AuInP2 [C2/m] was studied in DFT (r2SCAN), where its electron occupation of the 5d subshell per gold atom equals 9.5, its E_F-referenced center of mass of the occupied Au 5d partial DOS equals -5.11 eV, its electron occupation of the 5s subshell per indium atom equals 1.4, its E_F-referenced center of mass of the occupied In 5s partial DOS equals -4.94 eV, its electron occupation of the 5p subshell per indium atom equals 1.8 and its E_F-referenced center of mass of the occupied In 5p partial DOS equals -3.94 eV.

AgCoScF6 [P-31c] was studied in r2SCAN+U, where its electron occupation of the 4d subshell per silver atom equals 10, its band center ε_4d − E_VBM of occupied Ag states equals -0.64 eV, its electron occupation of the 3d subshell per cobalt atom equals 7.1, its band center ε_3d − E_VBM of occupied Co states equals -2.70 eV, its electron occupation of the 3d subshell per scandium atom equals 1.0 and its band center ε_3d − E_VBM of occupied Sc states equals -5.00 eV.

Os2OBr8 [C2/m] was studied in r2SCAN+rVV10, where its electron occupation of the 5d subshell per osmium atom equals 6.0, its band center ε_5d − E_VBM of occupied Os states equals -4.03 eV, its electron occupation of the 2p subshell per oxygen atom equals 4.6, its band center ε_2p − E_VBM of occupied O states equals -6.32 eV, its electron occupation of the 4p subshell per bromine atom equals 5.2 and its band center ε_4p − E_VBM of occupied Br states equals -2.53 eV.

C6H7AuN4 [P-1] was studied in r2SCAN+rVV10, where its electron occupation of the 5d subshell per gold atom equals 9.5, its band center ε_5d − E_VBM of occupied Au states equals -2.09 eV, its electron occupation of the 2p subshell per carbon atom equals 2.7, its band center ε_2p − E_VBM of occupied C states equals -4.43 eV, its electron occupation of the 2p subshell per nitrogen atom equals 3.4 and its band center ε_2p − E_VBM of occupied N states equals -3.85 eV.

CaN2I2 [C2/m] was studied in r2SCAN+rVV10, where its electron occupation of the 2p subshell per nitrogen atom equals 3.0, its band center ε_2p − E_VBM of occupied N states equals -4.91 eV, its electron occupation of the 5p subshell per iodine atom equals 5.7 and its band center ε_5p − E_VBM of occupied I states equals -1.04 eV.

PtCu4Si [C2/m] was studied in DFT (r2SCAN), where its electron occupation of the 5d subshell per platinum atom equals 9.2, its E_F-referenced center of mass of the occupied Pt 5d partial DOS equals -3.90 eV, its electron occupation of the 3d subshell per copper atom equals 9.7, its E_F-referenced center of mass of the occupied Cu 3d partial DOS equals -3.32 eV, its electron occupation of the 3p subshell per silicon atom equals 3.2 and its E_F-referenced center of mass of the occupied Si 3p partial DOS equals -4.93 eV.

Gd5Au2Sb [I4/mcm] was studied in DFT (r2SCAN), where its electron occupation of the 5s subshell per antimony atom equals 1.5, its E_F-referenced center of mass of the occupied Sb 5s partial DOS equals -9.74 eV, its electron occupation of the 5p subshell per antimony atom equals 3.8 and its E_F-referenced center of mass of the occupied Sb 5p partial DOS equals -2.97 eV.

Within r2SCAN+rVV10, Ba4AsS2Br [P2/m] is found to have an electron occupation of the 5p subshell per barium atom of 6.0, a band center ε_5p − E_VBM of occupied Ba states of -13.45 eV, an electron occupation of the 4s subshell per arsenic atom of 1.8, a band center ε_4s − E_VBM of occupied As states of -8.63 eV, an electron occupation of the 4p subshell per arsenic atom of 5.0 and a band center ε_4p − E_VBM of occupied As states of -0.66 eV.

C10H6Cl2N2O2 [P21/c] was studied in r2SCAN+rVV10, where its electron occupation of the 2p subshell per carbon atom equals 2.5, its band center ε_2p − E_VBM of occupied C states equals -5.54 eV, its electron occupation of the 1s subshell per hydrogen atom equals 0.6, its band center ε_1s − E_VBM of occupied H states equals -6.07 eV, its electron occupation of the 2p subshell per oxygen atom equals 4.2 and its band center ε_2p − E_VBM of occupied O states equals -6.00 eV.

Within DFT (r2SCAN), K2Pd(NO3)4 [P21/c] is found to have an electron occupation of the 3p subshell per potassium atom of 6.0, a band center ε_3p − E_VBM of occupied K states of -11.84 eV, an electron occupation of the 4d subshell per palladium atom of 8.6, a band center ε_4d − E_VBM of occupied Pd states of -1.53 eV, an electron occupation of the 2p subshell per nitrogen atom of 1.8 and a band center ε_2p − E_VBM of occupied N states of -8.50 eV.

La3CuAl3 [C2/m] was studied in DFT (r2SCAN), where its electron occupation of the 3p subshell per aluminum atom equals 2.2 and its E_F-referenced center of mass of the occupied Al 3p partial DOS equals -1.85 eV.

Within DFT (r2SCAN), Hf5Sn3N [P63/mcm] is found to have an electron occupation of the 5d subshell per hafnium atom of 3.0, an E_F-referenced center of mass of the occupied Hf 5d partial DOS of -2.47 eV, an electron occupation of the 5s subshell per tin atom of 1.2, an E_F-referenced center of mass of the occupied Sn 5s partial DOS of -8.34 eV, an electron occupation of the 5p subshell per tin atom of 3.0 and an E_F-referenced center of mass of the occupied Sn 5p partial DOS of -3.21 eV.

Sn3PS4F3 [R3] was studied in DFT (r2SCAN), where its electron occupation of the 5s subshell per tin atom equals 1.8, its band center ε_5s − E_VBM of occupied Sn states equals -4.29 eV, its electron occupation of the 5p subshell per tin atom equals 1.1, its band center ε_5p − E_VBM of occupied Sn states equals -2.90 eV, its electron occupation of the 3p subshell per phosphorus atom equals 1.8 and its band center ε_3p − E_VBM of occupied P states equals -4.85 eV.

Sc8Cu2Ga [C2/m] was studied in DFT (r2SCAN), where its electron occupation of the 3d subshell per scandium atom equals 1.9, its E_F-referenced center of mass of the occupied Sc 3d partial DOS equals -1.15 eV, its electron occupation of the 3d subshell per copper atom equals 9.7, its E_F-referenced center of mass of the occupied Cu 3d partial DOS equals -3.33 eV, its electron occupation of the 4s subshell per gallium atom equals 1.3 and its E_F-referenced center of mass of the occupied Ga 4s partial DOS equals -6.51 eV.

HfTi4Ta3N8 [R-3m] was studied in DFT (r2SCAN), where its electron occupation of the 5d subshell per hafnium atom equals 2.4, its E_F-referenced center of mass of the occupied Hf 5d partial DOS equals -5.20 eV, its electron occupation of the 3d subshell per titanium atom equals 2.5, its E_F-referenced center of mass of the occupied Ti 3d partial DOS equals -3.94 eV, its electron occupation of the 5d subshell per tantalum atom equals 3.3 and its E_F-referenced center of mass of the occupied Ta 5d partial DOS equals -4.76 eV.

Ba2SbAt [R-3m] was studied in r2SCAN+rVV10, where its electron occupation of the 6p subshell per astatine atom equals 5.7 and its band center ε_6p − E_VBM of occupied At states equals -3.32 eV.

Within r2SCAN+rVV10, ZrTi4Te8 [R-3m] is found to have an electron occupation of the 5p subshell per tellurium atom of 4.5 and an E_F-referenced center of mass of the occupied Te 5p partial DOS of -3.29 eV.

SrAl2(PO4)2F2 [P212121] was studied in DFT (r2SCAN), where its electron occupation of the 2p subshell per fluorine atom equals 5.7 and its band center ε_2p − E_VBM of occupied F states equals -3.67 eV.

YbPd5Ga2 [I4/mmm] was studied in DFT (r2SCAN), where its electron occupation of the 4s subshell per gallium atom equals 1.0, its E_F-referenced center of mass of the occupied Ga 4s partial DOS equals -7.53 eV, its electron occupation of the 4p subshell per gallium atom equals 2.1 and its E_F-referenced center of mass of the occupied Ga 4p partial DOS equals -4.23 eV.

Within DFT (r2SCAN), Mg6AgSn [P-6m2] is found to have an electron occupation of the 4d subshell per silver atom of 9.9, an E_F-referenced center of mass of the occupied Ag 4d partial DOS of -5.20 eV, an electron occupation of the 5s subshell per tin atom of 1.8, an E_F-referenced center of mass of the occupied Sn 5s partial DOS of -7.69 eV, an electron occupation of the 5p subshell per tin atom of 4.2 and an E_F-referenced center of mass of the occupied Sn 5p partial DOS of -3.14 eV.

BaPdAg2Ga4 [R-3m] was studied in DFT (r2SCAN), where its electron occupation of the 4s subshell per gallium atom equals 1.3, its E_F-referenced center of mass of the occupied Ga 4s partial DOS equals -6.22 eV, its electron occupation of the 4p subshell per gallium atom equals 2.3 and its E_F-referenced center of mass of the occupied Ga 4p partial DOS equals -3.21 eV.

Ba2Mg2Pd [C2/c] was studied in DFT (r2SCAN), where its electron occupation of the 5p subshell per barium atom equals 6.0, its E_F-referenced center of mass of the occupied Ba 5p partial DOS equals -14.31 eV, its electron occupation of the 4d subshell per palladium atom equals 9.7 and its E_F-referenced center of mass of the occupied Pd 4d partial DOS equals -2.89 eV.

Within r2SCAN+rVV10, TaNb2Te2Se4 [P3m1] is found to have an electron occupation of the 5d subshell per tantalum atom of 4.1, an E_F-referenced center of mass of the occupied Ta 5d partial DOS of -2.33 eV, an electron occupation of the 4d subshell per niobium atom of 4.0, an electron occupation of the 5s subshell per tellurium atom of 1.8, an E_F-referenced center of mass of the occupied Te 5s partial DOS of -11.07 eV and an electron occupation of the 5p subshell per tellurium atom of 4.1.

Within DFT (r2SCAN), La6Ag5Zn [Immm] is found to have an electron occupation of the 5d subshell per lanthanum atom of 2.3, an E_F-referenced center of mass of the occupied La 5d partial DOS of -1.71 eV, an electron occupation of the 4f subshell per lanthanum atom of 0.1, an E_F-referenced center of mass of the occupied La 4f partial DOS of -1.39 eV, an electron occupation of the 4d subshell per silver atom of 9.7 and an E_F-referenced center of mass of the occupied Ag 4d partial DOS of -5.08 eV.

Within r2SCAN+rVV10, Na2ZnBr4 [Pnma] is found to have an electron occupation of the 3d subshell per zinc atom of 10, a band center ε_3d − E_VBM of occupied Zn states of -5.16 eV, an electron occupation of the 4p subshell per bromine atom of 5.7 and a band center ε_4p − E_VBM of occupied Br states of -1.07 eV.

Within DFT (r2SCAN), TlYBi2O6 [R3] is found to have an electron occupation of the 6s subshell per bismuth atom of 1.7, a band center ε_6s − E_VBM of occupied Bi states of -8.02 eV, an electron occupation of the 6p subshell per bismuth atom of 1.4, a band center ε_6p − E_VBM of occupied Bi states of -3.25 eV, an electron occupation of the 2p subshell per oxygen atom of 5.0 and a band center ε_2p − E_VBM of occupied O states of -2.14 eV.

Within DFT (r2SCAN), YFeSn3 [Cmmm] is found to have an electron occupation of the 5p subshell per tin atom of 2.8 and an E_F-referenced center of mass of the occupied Sn 5p partial DOS of -3.16 eV.

LuCrO4Cl [C2/m] was studied in DFT (r2SCAN), where its electron occupation of the 5d subshell per lutetium atom equals 1.1, its band center ε_5d − E_VBM of occupied Lu states equals -3.49 eV, its electron occupation of the 4f subshell per lutetium atom equals 14, its band center ε_4f − E_VBM of occupied Lu states equals -2.89 eV, its electron occupation of the 3d subshell per chromium atom equals 3.9 and its band center ε_3d − E_VBM of occupied Cr states equals -4.90 eV.

Within DFT (r2SCAN), InHf4N3 [P63/mmc] is found to have an electron occupation of the 5s subshell per indium atom of 1.1, an E_F-referenced center of mass of the occupied In 5s partial DOS of -6.03 eV, an electron occupation of the 5p subshell per indium atom of 2.2, an E_F-referenced center of mass of the occupied In 5p partial DOS of -3.30 eV, an electron occupation of the 5d subshell per hafnium atom of 2.6 and an E_F-referenced center of mass of the occupied Hf 5d partial DOS of -3.88 eV.

Y2IrGe [P21/m] was studied in DFT (r2SCAN), where its electron occupation of the 4p subshell per germanium atom equals 3.1 and its E_F-referenced center of mass of the occupied Ge 4p partial DOS equals -2.41 eV.

CsHg3Cl7 [C2/m] was studied in r2SCAN+rVV10, where its electron occupation of the 5p subshell per cesium atom equals 6.0, its band center ε_5p − E_VBM of occupied Cs states equals -6.14 eV, its electron occupation of the 5d subshell per mercury atom equals 9.9, its band center ε_5d − E_VBM of occupied Hg states equals -5.42 eV, its electron occupation of the 3p subshell per chlorine atom equals 5.6 and its band center ε_3p − E_VBM of occupied Cl states equals -1.66 eV.

CsTlF2 [C2/m] was studied in DFT (r2SCAN), where its electron occupation of the 2p subshell per fluorine atom equals 5.7 and its band center ε_2p − E_VBM of occupied F states equals -2.19 eV.